Simulation summary

DFT-r2SCAN gives LiScCoSb (lithium scandium cobalt antimonide) (space group F-43m) an average Bader volume per Li atom of 3.1 Å³, an average Bader volume per Sc atom of 11.4 Å³, an average Bader volume per Co atom of 17.6 Å³ and an average Bader volume per Sb atom of 27.8 Å³.
DFT-r2SCAN predicts that Sc3AuC (space group I4/mcm) has an interband contribution to ε2 at 0.5 eV of 47, an interband contribution to ε2 at 0.75 eV of 20, an interband contribution to ε2 at 1 eV of 16, an interband contribution to ε2 at 1.25 eV of 10, an interband contribution to ε2 at 1.5 eV of 10 and an interband contribution to ε2 at 2 eV of 11.
r²SCAN+U+rVV10 shifted to the HSE06 gap gives MnCrI4 (space group C2/m) a principal refractive index at 589 nm (16° from a) of 2.13, a refractive index along the b axis at 589 nm of 2.29 and a principal index of refraction at λ = 589 nm with vibration direction 13° from c of 2.48.
DFT-r2SCAN predicts that Y3Zn4Si2 (yttrium zinc silicide) (space group C2/m) has a spectral width of the hyperbolic regime of 0.00 eV and an average interband dielectric loss factor ε″ over the 800–2500 nm band of 25.